First-principles data

Formula & Case & Functional & Remark & Chain tilt angle from the surface normal [deg] \\
\hline
bare Mo(110) surface & ordered monolayer of the carboxylic acid C13H10O2 (R-COOH → RCOO* + ½ H2, R = biphenyl-4-yl), 3.58 molecules/nm², 1 per cell & rev-vdW-DF2 & this kind of calculation missed its lab check; such tilts were far too large; a carboxylate has bent over, and binds through its carbon too & 42 \\
bare Ag(111) surface & ordered monolayer of the thiol C11H24S (R-SH → RS* + ½ H2, R = undecyl), 4.63 molecules/nm², 1 per cell & rev-vdW-DF2 & this kind of calculation missed its lab check; without the metal adatoms that real thiolates bind; such tilts were far too large & 37 \\
bare (111) surface of Cu₂O & ordered monolayer of the thiol C12H26S (R-SH → RS* + H*, R = dodecyl, H* on a surface anion), 3.23 molecules/nm², 1 per cell & rev-vdW-DF2 & this kind of calculation missed its lab check; such tilts were far too large; a non-stoichiometric surface may be more stable; includes a rearrangement of the surface & 51 \\
clean monoclinic HfO₂(001) & ordered monolayer of the amine C12H27N (R-NH2 → RNH2*, R = dodecyl), 3.79 molecules/nm², 1 per cell & rev-vdW-DF2 & this kind of calculation missed its lab check; such tilts were far too large & 49 \\
clean α-Al₂O₃(0001) surface & ordered monolayer of the alcohol C8H18O (R-OH → RO* + H*, R = octyl, H* on a surface anion), 5.11 molecules/nm², 1 per cell & rev-vdW-DF2 & this kind of calculation missed its lab check; such tilts were far too large & 20 \\
bare Cu(100) surface & ordered monolayer of the amine C4H11N (R-NH2 → RNH2*, R = butyl), 3.94 molecules/nm², 1 per cell & rev-vdW-DF2 & this kind of calculation missed its lab check; such tilts were far too large & 56 \\
bare (100) surface of TiN & ordered monolayer of the phosphonic acid C4H11O3P (R-PO(OH)2 → RPO3* + H2, R = butyl), 3.74 molecules/nm², 1 per cell & rev-vdW-DF2 & this kind of calculation missed its lab check; such tilts were far too large & 47 \\
bare Co(0001) surface & ordered monolayer of the alcohol C8H18O (R-OH → RO* + ½ H2, R = octyl), 4.76 molecules/nm², 1 per cell & rev-vdW-DF2 & this kind of calculation missed its lab check; such tilts were far too large & 36 \\
bare Ru(0001) surface & ordered monolayer of the carboxylic acid C12H24O2 (R-COOH → RCOO* + ½ H2, R = undecyl), 3.97 molecules/nm², 1 per cell & rev-vdW-DF2 & this kind of calculation missed its lab check; such tilts were far too large & 47 \\
bare monoclinic ZrO2(-111) & ordered monolayer of the thiol C10H5F17S (R-SH → RS* + H*, R = 1H,1H,2H,2H-perfluorodecyl, H* on a surface anion), 2.25 molecules per nm², 1 per cell & rev-vdW-DF2 & this kind of calculation missed its lab check; such tilts were far too large & 56 \\
bare Rh(111) surface & ordered monolayer of the thiol C4H10S (R-SH → RS* + ½ H2, R = butyl), 4.02 molecules/nm², 1 per cell & rev-vdW-DF2 & this kind of calculation missed its lab check; such tilts were far too large & 51 \\
bare W(110) surface & ordered monolayer of the alkyne C12H5F17 (R-C≡CH → RCC* + ½ H2, R = 1H,1H,2H,2H-perfluorodecyl), 2.83 molecules/nm², 1 per cell & rev-vdW-DF2 & this kind of calculation missed its lab check; such tilts were far too large & 47 \\
bare Ir(111) surface & ordered monolayer of the thiol C18H38S (R-SH → RS* + ½ H2, R = octadecyl), 3.93 molecules/nm², 1 per cell & rev-vdW-DF2 & this kind of calculation missed its lab check; such tilts were far too large & 47 \\
bare Pt(111) surface & ordered monolayer of the thiol C6H6S (R-SH → RS* + ½ H2, R = phenyl), 3.75 molecules/nm², 1 per cell & rev-vdW-DF2 & this kind of calculation missed its lab check; such tilts were far too large & 40 \\
clean monoclinic WO₃(001) & ordered monolayer of the thiol C4H10S (R-SH → RS* + H*, R = butyl, H* on a surface anion), 1.84 molecules/nm², 1 per cell & rev-vdW-DF2 & this kind of calculation missed its lab check; such tilts were far too large; protons moved, so the layer isn't quite the equation's product & 80 \\
α-cristobalite SiO2(101) with 4.9 single silanols per nm² & ordered monolayer of the silanetriol C7H10O3Si (O-H* + R-Si(OH)3 → O-Si(OH)2R* + H2O, R = benzyl), 2.45 molecules per nm², 1 per cell & rev-vdW-DF2 & this kind of calculation missed its lab check; such tilts were far too large; the silanes aren't cross-linked & 64 \\
H-passivated Ge(100)-2×1 surface with H–Ge–Ge–H dimers & ordered monolayer of the alkene C14H28 (Ge-H* + R-CH=CH2 → Ge-CH2CH2R*, R = dodecyl), 3.13 molecules/nm², 1 per cell & rev-vdW-DF2 & this kind of calculation missed its lab check; such tilts were far too large & 58 \\